First-principles data

amorphous In-Zn oxide (In:Zn = 1:3), Zn atom (bonded to 4 O; to 5 O without the defect; 2.59 Å from the defect) at interstitial H (charge +1; as a hydroxyl; nearest metals Zn at 2.5 Å, Zn at 2.5 Å, Zn at 2.6 Å, Zn at 2.6 Å and Zn at 2.6 Å) | r2SCAN (remark: such values missed their lab check; a learned potential made the glass; includes a lasting rearrangement of the glass) | quadrupole coupling C_Q of ⁶⁷Zn: -15.9 MHz | field-gradient asymmetry η: 0.47